First-principles data

In4N3As in Pmm2 by DFT-r2SCAN (remark: doubtful: it includes the strain energy of another functional's geometry) → formation enthalpy -0.02 eV per atom
Cs2LiCo3F12 in C2/m by PBE+U → formation enthalpy -2.60 eV per atom